Computed values

Task: estimate the r²SCAN result for cubic VCrRuAl (No. 216).
Answer: net spin moment 0.5 μB per atom